Ag3NO3Se (space group R3c) was studied in PBEsol, where its calculated smallest direct gap equals 0.677 eV. Within r2SCAN+rVV10, hexagonal YCu<sub>3</sub>B<sub>2</sub> (space group P6/mmm) (remark: doubtful: it includes the strain energy of another functional's geometry) is found to have an E<sub>f</sub> of 0.01 eV atom⁻¹. Within PET-OMat-S (machine-learned potential), tetragonal Ag<sub>6</sub>CdIn (space group P4/mmm) is found to have an arithmetic mean of the Voigt and Reuss shear moduli of 19.46 GPa, a Hill Young's modulus E<sub>H</sub> of 54.12 GPa, a C<sub>11</sub> of 91.51 GPa, a C<sub>12</sub> of 76.91 GPa, a C<sub>13</sub> of 77.64 GPa and a C<sub>33</sub> of 91.78 GPa. cubic K<sub>3</sub>SbO<sub>4</sub> (space group P-43n) was studied in LDA, where its calculated bandgap equals 2.61 eV.